First-principles data

crystal; space group; case; functional; result
CuSnB₂O₆; P1̄, No. 2; -; r2SCAN+U; maximum sphere-projected spin moment 0.77 μ_B
IrRuHf₂; P4/mmm, No. 123; -; r2SCAN meta-GGA; D(E_F) 0.53 per eV per atom
IrEuNaH₆; F4̄3m, No. 216; 151Eu Mössbauer parameters; r2SCAN meta-GGA; "isomer shift (IS) at the Eu site relative to EuF₃ -11.8 mm/s; Eu quadrupole coupling constant 0.00 mm/s"
Cs3Pb2PaSe6; C2/m; -; r2SCAN+rVV10; "average QTAIM charge of Cs 0.77 e; average QTAIM charge of Pb 0.97 e; average QTAIM charge of Pa 2.17 e; average QTAIM charge of Se -1.07 e"
YCaLiS₃; C2/m, No. 12; -; r2SCAN meta-GGA; "energy above hull (E_hull) 40 meV per atom; energy of cohesion 4.97 eV atom⁻¹; mass density 3.03 g cm⁻³"
SrRhP₂O₈; C2/m, No. 12; -; r2SCAN meta-GGA; "electron occupation of the 4d subshell per rhodium atom 6.9; barycentre of the filled part of the Rh 4d band referenced to the valence band edge E_v -3.20 eV; electron occupation of the 3p subshell per phosphorus atom 1.0; barycentre of the filled part of the P 3p band referenced to the valence band edge E_v -5.83 eV; electron occupation of the 2p subshell per oxygen atom 5.0; barycentre of the filled part of the O 2p band referenced to the valence band edge E_v -3.75 eV"
C₈H₇CdFO₆; P1̄, No. 2; -; r2SCAN+rVV10; "effective density of states for holes at T = 300 K 1.5e+21 per cm³; energy spacing of the two uppermost valence bands 0.16 eV"
Cu2PdSi; I-4m2; -; r2SCAN meta-GGA; "Cu 3d projected DOS at the Fermi level (states/eV per Cu atom) 0.14; Pd 4d projected DOS at the Fermi level (states/eV per Pd atom) 0.25; Si 3p projected DOS at the Fermi level (states/eV per Si atom) 0.53"
ZrK₂Si₂O₇; P2₁/c, No. 14; -; HSE06 hybrid DFT; calculated energy gap 6.5 eV
PuPa₃O₈; Pm3̄m, No. 221; -; r2SCAN+U; "perceptual lightness L* 41; CIELAB a* 3; color parameter b* 2; chroma C* 4"
Li4CoGeO6; C2; -; r2SCAN+SOC; "Co orbital moment for magnetization along [1 0 −0.87] -0.004 μ_B; Co orbital moment for magnetization along [0.96 0 1] 0.048 μ_B"
Rb₃SF; P4/mbm, No. 127; -; r2SCAN+rVV10 shifted to the HSE06 gap; "real part of the refractive index at 589 nm with the electric field perpendicular to c 1.83; n_c(589 nm) 1.85"
C₁₆H₁₃N₃O₅S; P1̄, No. 2; -; r2SCAN+rVV10; electron band mass 8.60 m₀
IrRhLaSi₂; I4̄m2, No. 119; -; r2SCAN meta-GGA; "shear modulus G 96.4 GPa; Young's modulus 236 GPa; negative ratio of transverse to axial strain 0.22; mass density 9.23 g cm⁻³; bulk modulus 137 GPa; elastic anisotropy index Aᵁ 0.54"
BiYb₂K₂Sb; P4mm, No. 99; -; r2SCAN+rVV10; "barycentre of the filled part of the Bi 6s band referenced to the valence band edge E_v -10.82 eV; electron occupation of the 6p subshell per bismuth atom 4.1; barycentre of the filled part of the Bi 6p band referenced to the valence band edge E_v -2.19 eV; electron occupation of the 5s subshell per antimony atom 1.5; barycentre of the filled part of the Sb 5s band referenced to the valence band edge E_v -9.27 eV; electron occupation of the 5p subshell per antimony atom 4.1"
Al₂Ag₁₀Ca; Fmmm, No. 69; -; r2SCAN meta-GGA; "reflectance at 450 nm 72 %; reflectance at 550 nm 78 %; reflectance at 633 nm 80 %; reflectance at 650 nm 80 %"
CeSrNa₂S₄; P2/m, No. 10; -; r2SCAN meta-GGA; "distance between the nearest cerium and sulfur atoms 2.69 Å; distance between the nearest sodium and sulfur atoms 2.87 Å; distance between the nearest strontium and sulfur atoms 2.94 Å"
ZnTaZr₂; P4/mmm, No. 123; -; r2SCAN meta-GGA; D(E_F) 1.01 per eV per atom
TiCrCa₂O₆; P2₁/c, No. 14; -; r2SCAN+U; electron band mass 13.00 m₀
La2MgAg; P4/mmm; -; r2SCAN meta-GGA; "average QTAIM charge of La 0.92 e; average QTAIM charge of Mg -0.38 e; average QTAIM charge of Ag -1.47 e"
C11H16N2O3; P-1; -; r2SCAN+rVV10; "electron occupation of the 2p subshell per carbon atom 2.7; barycentre of the filled part of the C 2p band referenced to the valence band edge E_v -4.53 eV; electron occupation of the 1s subshell per hydrogen atom 0.7; barycentre of the filled part of the H 1s band referenced to the valence band edge E_v -4.79 eV; electron occupation of the 2p subshell per oxygen atom 4.6; barycentre of the filled part of the O 2p band referenced to the valence band edge E_v -3.20 eV"
C₇H₈ClCuN₃O₂; P1̄, No. 2; -; HSE06 hybrid DFT; calculated energy gap 3.5 eV
Ti₂O₂F₃; Cc, No. 9; -; HSE06 hybrid DFT; calculated energy gap 1.5 eV
RuCuAl2; P4/mmm; -; r2SCAN meta-GGA; "average QTAIM charge of Ru -2.75 e; average QTAIM charge of Cu -1.06 e; average QTAIM charge of Al 1.90 e"
Al₂Nb; Cmmm, No. 65; -; r2SCAN meta-GGA; "stiffness coefficient c11 237 GPa; stiffness coefficient c12 68.9 GPa; stiffness coefficient c13 99.2 GPa; stiffness coefficient c22 229 GPa; stiffness coefficient c23 93.0 GPa; stiffness coefficient c33 238 GPa"
Au₂Mg₂Ca; I4/mmm, No. 139; -; r2SCAN meta-GGA; Fermi-level DOS including spin-orbit effects 0.41 per eV per atom
Mg2MnPd6; P42/mnm; -; r2SCAN meta-GGA; D(E_F) 0.34 per eV per atom
AgCdSb; F-43m; -; r2SCAN+rVV10; "electron occupation of the 5p subshell per antimony atom 4.1; occupied Sb 5p band centre relative to E_F -2.95 eV"
La₂CF; R3m, No. 160; -; r2SCAN meta-GGA; V/N 20 Å³/atom
PdNiTe₃; Cmc2₁, No. 36; -; r2SCAN meta-GGA; "Pd NQCC (absolute value) 48.4 MHz; highest-frequency Pd NQR line 13.4 MHz"
Ga₃RuSc₃Si₂; P6̄2m, No. 189; -; r2SCAN meta-GGA; "distance between the nearest gallium and silicon atoms 2.54 Å; distance between the nearest ruthenium and gallium atoms 2.58 Å; distance between the nearest scandium and ruthenium atoms 2.76 Å"
La₃TlRb₄S₈; R3̄m, No. 166; -; r2SCAN+rVV10 shifted to the HSE06 gap; "calculated absorption edge offset above E_g 0.18 eV; photon energy at which the direct absorption coefficient reaches 10 μm⁻¹ 2.43 eV; direct absorption coefficient at 589 nm 6.3 per μm; η_max of an ideal 0.5 μm thick solar cell (direct transitions only) 26.9 %"